According to rev-vdW-DF2, CH3N(CH2)CH2O* on Cu(111) (remark: this method missed its lab check) has a formation energy (against CH4(g), NH3(g), H2O(g) and H2(g)) of 3.63 eV. At the HSE06 level, a carbon substitutional on aluminum in ordered Ga0.125Al0.875N (space group Cm, monoclinic) (ordered compound, not a random alloy, Wyckoff site 4b, 4 × N at d_avg = 1.89 Å) (remark: the host's gap may be too narrow; this method missed its lab check) shows a transition level above valence band (+1/0) of 3.76 eV, a transition level below conduction band (+1/0) of 1.47 eV, a transition level above valence band (0/-1) of 4.04 eV and a transition level below conduction band (0/-1) of 1.19 eV.